- planar-constrained hexagonal h-GaN with 12.5% of the cations replaced by Li and 25% by Si, σ = 0, single SQS configuration, Ga30Si12Li6N48: HSE06 on r²SCAN+rVV10 geometries (remark: not checked against measurements) energy difference from the wurtzite phase, E − E_wurtzite 410.4 meV per formula unit
- α-cristobalite SiO2(101) with 4.9 Q3 silanols (single Si-OH) per nm², reaction O-VOCl2* + H2O + H2O → O-VOCl(OH)* + HCl + H2O (co-reactant's ligand exchange; following O-H* + VOCl3 → O-VOCl2* + HCl; the grafted V is bonded to one O of the surface), periodic surface cell, 1.63 nm²: r²SCAN+rVV10 transition-state interatomic distance of the H–O bond made in the reaction 0.97 Å, transition-state interatomic distance of the H–Cl bond made in the reaction 1.44 Å, transition-state interatomic distance of the V–O bond made in the reaction 1.77 Å, transition-state interatomic distance of the O–H bond broken in the reaction, smaller of two values 1.38 Å, TS bond length of the longer of the two O–H bonds that are cleaved 2.16 Å, R(V-Cl) in the transition-state geometry, bond broken 2.88 Å
- fluorine-terminated anatase TiO2(101) (5.2 terminal F/nm², 5.2 bridging F/nm²), O atom (bonded to H and C, and to Ti of the surface; donating an H bond to F) of intact adsorbed acetylacetone (enol), surface concentration Γ = 0.86 nm⁻²: PBEsol ΔSCF on r²SCAN+rVV10 geometries (remark: its lab check passed, but had no case like this; a bond of the surface opens) EB(O 1s) (adsorbate-free surface E_vac = 0, calibrated to one experimental line) 540.42 eV, O 1s relative binding energy (substrate line set to zero) 3.16 eV
- a-GaZnO (Ga:Zn = 2:1), Zn atom (bonded to 6 O; 3.59 Å from the defect) at interstitial H (charge -1; as a hydroxyl; nearest metals Ga at 2.4 Å, Ga at 2.6 Å, Ga at 2.8 Å, Ga at 2.9 Å and Ga at 3.1 Å): LAK on r²SCAN geometries (remark: such values missed their lab check; a learned potential made the glass; metals trap two of the electrons) ⁶⁷Zn quadrupolar coupling constant C_Q -14.9 MHz